Simulation summary

amorphous indium gallium zinc oxide with an atomic ratio of In:Ga:Zn = 1:2:1, Ga atom (bonded to 4 O; 3.49 Å from the defect) at an O vacancy holding two H (charge +2; as one H on metal and a hydroxyl; the missing O was bonded to 2 In, 1 Ga and 1 Zn; nearest metals Zn at 2.0 Å, In at 2.2 Å, In at 2.3 Å, Ga at 2.5 Å and In at 3.4 Å); r²SCAN (remark: such values missed their lab check; a learned potential made the glass); quadrupole coupling C_Q of ⁷¹Ga 5.9 MHz; field-gradient asymmetry η 0.73
amorphous oxide of Ga and Zn in the atomic ratio 5:1, Ga atom (bonded to 4 O; 3.54 Å from the defect) at interstitial H (charge -1; as H on metal; nearest metals Ga at 1.6 Å, Zn at 2.2 Å, Zn at 2.8 Å, Ga at 2.9 Å and Ga at 3.0 Å); LAK on r2SCAN geometries (remark: such values missed their lab check; a learned potential made the glass; usually not the lowest form at this charge; the sign means little, as η is near 1); quadrupole coupling C_Q of ⁷¹Ga 18.3 MHz
amorphous oxide of Ga and Zn in the atomic ratio 1:2, Ga atom (bonded to 5 O at 1.87 to 2.04 Å), no defects, quench #4; HSE06 on r2SCAN geometries (remark: such values missed their lab check; a learned potential made the glass); quadrupole coupling C_Q of ⁷¹Ga -7.9 MHz
amorphous oxide of Ga and Zn in the atomic ratio 1:1, Ga atom (bonded to 4 O; 4.00 Å from the defect) at an O vacancy with one H 2.4 Å away (charge -1; as H on metal; the missing O was bonded to 1 Ga and 2 Zn; the metals nearest to the vacant site are Ga at 1.4 Å, Zn at 1.6 Å, Zn at 1.7 Å, Ga at 3.3 Å and Ga at 3.4 Å); r²SCAN (remark: such values missed their lab check; a learned potential made the glass; metals trap two of the electrons); quadrupole coupling C_Q of ⁷¹Ga -12.9 MHz; field-gradient asymmetry η 0.83
amorphous oxide of Ga and Zn in the atomic ratio 2:1, Ga atom (neighbours O at 1.83, 1.84 and 1.87 Å; H at 1.59 Å; nearest metal Ga at 2.90 Å; 1.59 Å from the defect) at an O vacancy holding one H (charge +1; as H on metal; the missing O was bonded to 2 Ga and 1 Zn; nearest metals Ga at 1.7 Å, Zn at 2.0 Å, Ga at 2.5 Å, Zn at 2.9 Å and Ga at 3.1 Å); LAK on r2SCAN geometries (remark: such values missed their lab check; a learned potential made the glass; includes a lasting rearrangement of the glass); quadrupole coupling C_Q of ⁷¹Ga 12.7 MHz; field-gradient asymmetry η 0.16
amorphous In-Ga oxide (In:Ga = 2:1), Ga atom (bonded to 4 O at 1.82 to 1.94 Å) (the higher in coupling of 2 such), defect-free, quenched sample 5; HSE06 on r2SCAN geometries (remark: such values missed their lab check; a learned potential made the glass); quadrupole coupling C_Q of ⁷¹Ga 27.9 MHz
amorphous indium gallium zinc oxide with an atomic ratio of In:Ga:Zn = 1:1:2, Ga atom (with a share of the trapped electrons; neighbours O at 1.91, 1.94 and 1.94 Å; nearest metal Ga at 2.44 Å; 1.54 Å from the defect) at an O vacancy holding one H (charge -1; as H on metal; the missing O was bonded to 2 Ga and 1 Zn; nearest metals Ga at 1.5 Å, Ga at 1.7 Å, Zn at 2.1 Å, Zn at 3.2 Å and Zn at 3.4 Å); LAK on r2SCAN geometries (remark: such values missed their lab check; a learned potential made the glass; metals trap two of the electrons, and in HSE06 such forms are almost never as stable as charge +1); quadrupole coupling C_Q of ⁷¹Ga -29.9 MHz; field-gradient asymmetry η 0.23
amorphous indium gallium zinc oxide with an atomic ratio of In:Ga:Zn = 3:2:1, Ga atom (bonded to 5 O; 2.99 Å from the defect) at interstitial H (charge -1; as H on metal; nearest metals In at 1.8 Å, In at 1.9 Å, Ga at 2.9 Å, Ga at 3.0 Å and Ga at 3.1 Å); HSE06 on r2SCAN geometries (remark: such values missed their lab check; a learned potential made the glass; usually not the lowest form at this charge; includes a lasting rearrangement of the glass); quadrupole coupling C_Q of ⁷¹Ga -23.5 MHz
amorphous indium gallium zinc oxide with an atomic ratio of In:Ga:Zn = 2:1:3, Ga atom (bonded to 4 O; 3.54 Å from the defect) at an O vacancy (charge 0; the missing O was bonded to 1 Ga and 2 Zn; nearest metals Ga at 1.4 Å, Zn at 1.5 Å, Zn at 2.1 Å, Zn at 3.1 Å and In at 3.5 Å); r²SCAN (remark: such values missed their lab check; a learned potential made the glass); quadrupole coupling C_Q of ⁷¹Ga 7.0 MHz; field-gradient asymmetry η 0.58
amorphous oxide of In and Ga in the atomic ratio 1:5, Ga atom (bonded to 4 O; 2.11 Å from the defect) at an O vacancy with two H 4.0 and 5.8 Å away (charge +2; as one H on metal and a hydroxyl; the missing O was bonded to 3 Ga; the metals nearest to the vacant site are Ga at 2.1 Å, Ga at 2.2 Å, Ga at 2.6 Å, Ga at 2.8 Å and Ga at 3.0 Å); r²SCAN (remark: such values missed their lab check; a learned potential made the glass; includes a lasting rearrangement of the glass; the sign means little, as η is near 1); quadrupole coupling C_Q of ⁷¹Ga 20.3 MHz; field-gradient asymmetry η 0.94
amorphous In-Ga-Zn oxide (In:Ga:Zn = 1:3:6), Ga atom (bonded to 4 O; 3.42 Å from the defect) at an O vacancy (charge +2; the missing O was bonded to 1 Ga and 3 Zn; nearest metals Ga at 2.0 Å, Zn at 2.1 Å, Zn at 2.7 Å, Zn at 2.8 Å and Ga at 3.4 Å); r²SCAN (remark: such values missed their lab check; a learned potential made the glass); quadrupole coupling C_Q of ⁷¹Ga -12.1 MHz; field-gradient asymmetry η 0.42
amorphous oxide of In and Ga in the atomic ratio 1:1, Ga atom (bonded to 5 O; 2.52 Å from the defect) at interstitial H (charge +1; as a hydroxyl; nearest metals In at 2.5 Å, Ga at 2.5 Å, Ga at 2.7 Å, Ga at 3.1 Å and Ga at 3.1 Å); r²SCAN (remark: such values missed their lab check; a learned potential made the glass; includes a lasting rearrangement of the glass); quadrupole coupling C_Q of ⁷¹Ga -13.3 MHz; field-gradient asymmetry η 0.44
amorphous oxide of In and Ga in the atomic ratio 1:2, Ga atom (bonded to 4 O; 3.79 Å from the defect) at interstitial H (charge -1; as H on metal; nearest metals In at 1.8 Å, Ga at 2.3 Å, Ga at 2.5 Å, In at 3.0 Å and In at 3.1 Å); HSE06 on r2SCAN geometries (remark: such values missed their lab check; a learned potential made the glass; usually not the lowest form at this charge); quadrupole coupling C_Q of ⁷¹Ga -16.6 MHz
amorphous indium gallium zinc oxide with an atomic ratio of In:Ga:Zn = 2:3:1, Ga atom (bonded to 4 O; 3.08 Å from the defect) at an O vacancy holding one H (charge -1; as H on metal; the missing O was bonded to 1 In, 1 Ga and 1 Zn; nearest metals In at 1.8 Å, Zn at 2.1 Å, Ga at 2.3 Å, In at 3.2 Å and In at 3.3 Å); r²SCAN (remark: such values missed their lab check; a learned potential made the glass; it may ionize in a larger cell; metals trap two of the electrons, and in HSE06 such forms are almost never as stable as charge +1; includes a lasting rearrangement of the glass); quadrupole coupling C_Q of ⁷¹Ga -16.1 MHz; field-gradient asymmetry η 0.88
amorphous indium gallium zinc oxide with an atomic ratio of In:Ga:Zn = 1:3:2, Ga atom (bonded to 5 O; 3.15 Å from the defect) at interstitial H (charge -1; as a hydroxyl; nearest metals Zn at 2.7 Å, Ga at 2.7 Å, Ga at 2.9 Å, In at 2.9 Å and Ga at 3.2 Å); HSE06 on r2SCAN geometries (remark: such values missed their lab check; a learned potential made the glass; metals trap two of the electrons, and in HSE06 such forms are almost never as stable as charge +1); quadrupole coupling C_Q of ⁷¹Ga 13.3 MHz
amorphous indium gallium zinc oxide with an atomic ratio of In:Ga:Zn = 4:1:1, Ga atom (bonded to 4 O; 3.94 Å from the defect) at an O vacancy (charge 0; the missing O was bonded to 4 In; nearest metals In at 1.6 Å, In at 1.9 Å, In at 2.0 Å, In at 2.7 Å and In at 3.6 Å); r²SCAN (remark: such values missed their lab check; a learned potential made the glass); quadrupole coupling C_Q of ⁷¹Ga 20.5 MHz; field-gradient asymmetry η 0.76